Computed values

We ran MACE-MPA-0 (machine-learned potential) on GaInSrBaO₅ (space group Cm, no. 8) and found that its volume is 16 Å³/atom.
We ran PBEsol on IrRuLaB₂ (space group I4̄m2, no. 119) and found that its elastic constant C33 is 176.2 GPa, its elastic constant C44 is 43.35 GPa, its Poisson's ratio (Hill average) is 0.255, its longitudinal speed of sound in a polycrystal is 4.953 km/s, its transverse speed of sound in a polycrystal is 2.841 km/s and its elastic Debye temperature is 378.1 K.